DFT results

| compound | space group | case | method | remark | result |
|---|---|---|---|---|---|
| InVF3 | Pm-3m, cubic | -3% equibiaxial strain in (111) | PBEsol+U | - | largest local magnetic moment (spin contribution) 2.718 μ_B; strain energy E_s 6.398 meV per atom; mean in-plane stress σ_∥ (positive = tensile) -2.284 GPa |
| CuSrLiF6 | P312, trigonal | - | HISS | - | largest local magnetic moment (spin contribution) 1.367 μ_B |
| CeNiO3 | R-3c | - | PBEsol | - | largest local magnetic moment (spin contribution) 0.219 μ_B |
| Ag2MnSnSe4 | I-42m | - | HISS | - | largest local magnetic moment (spin contribution) 4.617 μ_B |
| alpha-MoCl3 | C2/m, monoclinic | - | rev-vdW-DF2 | - | largest local magnetic moment (spin contribution) 1.757 μ_B |
| VTe2 | P-3m1, trigonal | +1.2% shear, axes [1-100] and [0001] | HISS | - | largest local magnetic moment (spin contribution) 2.043 μ_B |
| Ti6WO12 | R-3 | - | HISS | - | largest local magnetic moment (spin contribution) 0.784 μ_B |
| BaNi2Sn2O7 | I4/mmm | - | r2SCAN+rVV10 | not the ground state | largest local magnetic moment (spin contribution) 1.694 μ_B |
| SnFeAg2S4 | Fmm2, orthorhombic | - | Hartree-Fock | - | largest local magnetic moment (spin contribution) 3.763 μ_B |
| ReCaF6 | R-3, rhombohedral | +2% equibiaxial strain in (11-20) | LDA | - | largest local magnetic moment (spin contribution) 2.436 μ_B |
| Ti2Pr2O5S2 | I4/mmm, tetragonal | - | HSE06 | - | largest local magnetic moment (spin contribution) 1.924 μ_B |
| RuFeRb2O6 | R3m, rhombohedral | - | HSE06 | - | largest local magnetic moment (spin contribution) 1.834 μ_B |
| ErGeS | P4/nmm, tetragonal | - | HSEsol | - | largest local magnetic moment (spin contribution) 2.950 μ_B |
| VMoSe4 | P-6m2, hexagonal | - | rVV10 | - | largest local magnetic moment (spin contribution) 0.933 μ_B |
| IrRbF6 | R-3m, rhombohedral | with the lattice vectors of KIrF6 | HSE06 | - | largest local magnetic moment (spin contribution) 1.123 μ_B |
| fluorite-type CrO2 | - | - | HSE06 | - | largest local magnetic moment (spin contribution) 2.071 μ_B |